Computed values

NbRuSe4 in P2/m was studied in r²SCAN+rVV10 (remark: the magnetic order is undecided), where its max. atomic moment equals 0.29 Bohr magnetons, its saturation magnetization equals 0.00 T, its absolute spin polarisation at the Fermi level equals 0.00 % and its magnetic energy difference ΔE = E_other − EFM (lowest-energy other order) equals -3.9 meV per magnetic atom.

BeMnO2 (beryllium manganese oxide) in Pna21 was studied in r²SCAN+U, where its max. atomic moment equals 4.00 Bohr magnetons, its saturation magnetization equals 0.00 T and its magnetic energy difference ΔE = E_other − EFM (lowest-energy other order) equals -151 meV per magnetic atom.